Crystal & Symmetry & Case & Method & Remark & Result \\
\hline
cleavage of hydrogen from surface-bound CH3OH, with CH3O and H both staying adsorbed, on NiAl(100) terminated by aluminum & - & - & rev-vdW-DF2 & this method missed its lab check & activation energy from the adsorbed reactant 0.25 eV; Ea,app (from the gas-phase reactant) -0.79 eV \\
O vacancy at the 180° domain wall on (010) in polar orthorhombic (Pca2₁) HfO2 & - & with the tetragonal pattern kept and the polar layers in register, at -2% biaxial strain across the polar axis, charge +2, defect at (0.25, 0.75, 0.25) of the non-polar parent's cell, 3-fold O site, one defect per 52 Å² of wall & PBEsol on r²SCAN+rVV10 geometries & not checked against measurements; the two domains differ here, though by symmetry they shouldn't; the periodic cell distorts the wall's potential step; the wall slides freely from some places; the wall is held partway through a step, so it depends on the defects' spacing; uncorrected for its images' field, which can attract the wall & E_bind (defect–wall, positive when attractive) 0.727 eV \\
3C-SiC & F-43m & Na dopant on a C site, q = +2, S = 1/2, Na relaxed off-site, no electron-phonon scattering & r²SCAN + T-matrix and Boltzmann transport & this method missed its lab check on dopants that give free carriers; the defect's scattering is probably a little low; leaves out scattering by the defect's spin or reorientation; rough, as an atom is too loosely held to be harmonic & defect concentration for a 10% reduction in lattice thermal conductivity at 300 K 2.1e+18 cm⁻³; defect concentration for a 50% reduction in lattice thermal conductivity at 300 K 3.2e+19 cm⁻³ \\
cleavage of CNH2* into NH2* and C* on Al/Cu-terminated θ-CuAl2(101) & - & - & r²SCAN+rVV10//rev-vdW-DF2 & the same calculation in rev-vdW-DF2 missed its lab check & activation energy from the adsorbed reactant 0.79 eV \\
the first transition state in the aqueous oxidation of the Si-Si bond of Si(SiH3)(OH)2-SiH3 (a cluster model of silicon) by HO2⁻ & - & 2 further explicit waters, etchant at 1 mol/L, multistep oxidation; at this point: Si-O forms & B3LYP-D4/C-PCM & - & silicon–silicon separation along the bond to the leaving group 2.353 Å; magnitude of the imaginary vibrational frequency 55 cm^-1; length of the forming Si–O bond 2.376 Å; bond angle between the attacking and departing groups 77 degrees \\
O vacancy near the HfO2/SiO2/Si0.75Ge0.25(001) interface (Si0.75Ge0.25 strained to Si) & - & 0.7 Å into the amorphous SiO2 from interface 1, the upper (001) face of Si0.75Ge0.25 against SiO2, total charge 0, reaction: Si-Si + HF → Si-F + H-Si & RPBE & one path at one site in one model; the products have a lower arrangement; not checked against measurements & back-reaction barrier, Eb,rev 2.47 eV; reaction energy ΔEr (EFS − EIS) -1.32 eV \\
p(2×2)-O/Ir(111) (0.25 ML, fcc hollow) & - & Si atom (in Br2Si; bonded to 2 Br, and to O and Ir of the surface) of reacted SiBr4 (split into Br2Si (on Ir and O) and 2 × Br (on Ir)), at a coverage of 0.98/nm² & PBEsol ΔSCF on r²SCAN+rVV10 geometries & its lab check passed, but had no case like this; other products may be lower & Si 2p3/2 binding energy (referenced to the Fermi level, calibrated to one measured line) 100.61 eV \\
In dangling bond (backed by two P and one O) with Si in place of the In near the interface of Al2O3 on In-terminated InP(001) & - & 0.4 Å into the InP from interface 1, its upper cation-terminated (001) face against Al2O3 & r2SCAN & one site in one model; one charge is only metastable; the defect moves or rebonds away from this site; a nearby site is lower; a lower state of another sort isn't counted; the same calculation in HSE06 missed its lab check & ε(0/-2) − E_VBM, InP 2.12 eV; ε(-1/-2) − E_VBM, InP 1.61 eV \\